When RuO4 adsorbed on a full inhibitor layer of acetic acid (bound by AcOH + OH* → C2H3O2* + H2O; 0.7 per nm²) on methylated amorphous SiO2 (a model of SiOCH), with 2.8 Si-CH3 and 1.4 OH per nm² (1.45 nm² cell, gas at 10 Pa) is calculated with transition-state theory on HSE06-D3(BJ)//r2SCAN+rVV10 (remark: not checked against measurements; one patch of a glass that a learned potential made; the slab may have a lower form; with estimated vibrations), the log10 of the equilibrium fractional coverage by the intact molecule at 250 °C, ignoring reactions is -5.8.